Calculated properties

formula & case & theory & remark & gain ΔN$_{s}$ in sphere-integrated s-state occupation, referenced to the same atom in the defect-free system \\
\hline
a-InGaZnO$_{4}$ cooled at a rate of 270 × 10¹² K/s & In atom (with a share of the trapped electrons; neighbours O at 2.10, 2.14, 2.27, 2.28 and 2.35 Å; nearest metal Ga at 3.02 Å; 2.06 Å from the defect) at an O vacancy (charge 0; the missing O was bonded to 2 In and 1 Ga; nearest metals In at 1.7 Å, In at 2.1 Å, Ga at 2.4 Å, Ga at 3.1 Å and Ga at 3.4 Å) & r2SCAN & a learned potential made the glass; the structure isn't a minimum in HSE06 & 0.05 \\